Calculated properties

Compound; Symmetry; Method; Density of states N(E) averaged over approximately EF ± 0.4 eV [states/eV per atom]
Pb2CGe; P3m1, trigonal; DFT (LDA); 0.225